DFT results

Q: What does r2SCAN give for beta-Si3N4 (P6_3/m)?
A: The radial distance R of the 4 nearest N atoms from Si is 1.73 angstrom and the Si–N stretching force constant for the 4 nearest N neighbors is 15.8 eV/Å².